First-principles data

Crystal  Space group  System  Functional  Remark  ΔE$_{f}$ [eV]
WTiSi$_{4}$  F222, No. 22  neutral Si vacancy defect (Vac$_{\mathrm{Si}}$) (next to 9 Si, 3 Ti and 2 W), 36-atom cell, from the pure elements  DFT-PBEsol  -  1.68
fluorite-type Al2Cu  Fm-3m  neutral Al-on-Cu antisite, 24-atom cell, Al-rich  DFT-PBEsol  -  0.78
C15 Mo$_{2}$Zr  Fd$\bar{3}$m, No. 227  neutral B interstitial (B$_{\mathrm{i}}$), 24-atom cell, Zr-rich  PET-MAD-S 1.6 (machine-learned potential)  -  0.64
Rb$_{3}$Cs$_{3}$Cl$_{3}$IBr$_{2}$  Cmm2, No. 35  neutral Cs vacancy defect (Vac$_{\mathrm{Cs}}$) (next to 2 Br, 4 Cl, 4 Cs, 2 I and 2 Rb), 36-atom cell, from the pure elements  DFT (r2SCAN)  doubtful: it includes the strain energy of another functional's geometry  4.39
Al$_{3}$InO$_{6}$  R3, No. 146  neutral antisite Al on the In sublattice (Al$_{\mathrm{In}}$), 40-atom cell, from the pure elements  MACE-MPA-0 (machine-learned potential)  -  -3.42
WSiC$_{2}$  P3m1, No. 156  neutral C vacancy defect (Vac$_{\mathrm{C}}$) (next to 4 W), 32-atom cell, from the pure elements  rSCAN  doubtful: it includes the strain energy of another functional's geometry  0.06
BiZnCaF  P4/nmm, No. 129  neutral Bi interstitial (Bi$_{\mathrm{i}}$), 32-atom cell, from the pure elements  DFT (LDA)  doubtful: it includes the strain energy of another functional's geometry  2.01
ZnSiAsSb  R3m  neutral Si-on-As antisite, 28-atom cell, from the pure elements  SevenNet-l3i5 (machine-learned potential)  -  1.38
titanium nitride  -  neutral N interstitial (N$_{\mathrm{i}}$), 32-atom cell, Ti-rich  PET-OMat-S (machine-learned potential)  -  8.08
Nb$_{5}$TaC$_{6}$  P$\bar{6}$, No. 174  neutral Nb vacancy defect (Vac$_{\mathrm{Nb}}$) (site 4 of 4), 36-atom cell, from the pure elements  r2SCAN+rVV10  doubtful: it includes the strain energy of another functional's geometry  6.65
SnGeSi$_{4}$N$_{8}$  Pm, No. 6  neutral Si vacancy defect (Vac$_{\mathrm{Si}}$) (site 1 of 4), 28-atom cell, from the pure elements  DFT-PBE  doubtful  10.82
ZnCd$_{5}$SSe$_{5}$  Pm, No. 6  neutral Cd vacancy defect (Vac$_{\mathrm{Cd}}$) (site 5 of 5), 24-atom cell, from the pure elements  PBE+D3(BJ)  doubtful: it includes the strain energy of another functional's geometry  3.44
Nb$_{2}$ZrHf$_{2}$S$_{10}$  P1, No. 1  neutral S vacancy defect (Vac$_{\mathrm{S}}$) (site 4 of 10), 30-atom cell, from the pure elements  DFT-PBEsol  doubtful: it includes the strain energy of another functional's geometry  2.50
LaPt3Si  Pm  neutral La vacancy, 30-atom cell, from the pure elements  DFT-PBEsol  -  4.60
Al$_{6}$WTi  P4/mmm, No. 123  neutral Ti vacancy defect (Vac$_{\mathrm{Ti}}$), 32-atom cell, from the pure elements  RPBE  doubtful: it includes the strain energy of another functional's geometry  2.68
MoWO$_{6}$  P4mm, No. 99  neutral W vacancy defect (Vac$_{\mathrm{W}}$), 32-atom cell, from the pure elements  DFT-PBEsol  -  17.43